DFT results

Calculations on Mn on Ga's site next to interstitial Be in wurtzite GaN (P63mc) (charge +2, spin 2, about Cs symmetry, nucleus: Ga with 4 N at 1.94 to 1.98 Å, 3.22 Å from the atom with the most spin) with r2SCAN on HSE06 geometries yield a quadrupole coupling eQVzz/h of ⁶⁹Ga of 7.79 MHz and a net spin on the atom (in its Voronoi cell) of 0.009 electrons.
With HSE06, we obtain for zinc replacing gallium next to chlorine replacing oxygen in monoclinic Ga2O3 (charge +1, spin 1/2, on the Ga site with 4 O at a mean 1.84 Å and the O site with 3 Ga at a mean 1.91 Å, about C1 symmetry, nucleus: Ga with 4 O at 1.82 to 1.88 Å, 3.12 Å from the atom with the most spin) a quadrupole coupling eQVzz/h of ⁶⁹Ga of 21.9 MHz, a field-gradient asymmetry η of 0.78, a net spin on the atom (in its Voronoi cell) of -0.004 electrons, a net s spin on the atom (in its PAW sphere) of -0.002 electrons, a net p spin on the atom (in its PAW sphere) of -0.004 electrons and a net d spin on the atom (in its PAW sphere) of 0.001 electrons.